First-principles data

Within HISS, the (11-20) surface of Mn2Fe5Co (space group P3m1) (4.9 Å film) (remark: doubtful: the cells may differ in a second way, such as a distortion that only some of them made, so their differences needn't come from the stated change) is found to have a N(E) within ~0.2 eV of EF of 0.156 states/eV per atom, a spin polarisation near the Fermi level of 40.03 % and a maximum atom-resolved spin moment of 4.064 μB.

the Zr2AlN(11-20) surface (space group R-3m, No. 166) (4.8-Å-thick slab) was studied in r2SCAN+rVV10, where its N(E) within ~0.2 eV of EF equals 0.457 states/eV per atom.